Q: What does r2SCAN+rVV10 give for KCl(100) with a MgO(100) overlayer?
A: The W_sep is 0.284 J/m2, the minimum distance across the interface d_min is 2.93 Å and the interface dipole (ID) is 0.167 eV.

Q: What does r2SCAN+rVV10 give for GaAs(110) with a hexagonal Si3N4(10-10) overlayer?
A: The W_sep is 1.53 J/m2, the minimum distance across the interface d_min is 1.92 Å and the interface dipole (ID) is 1.86 eV.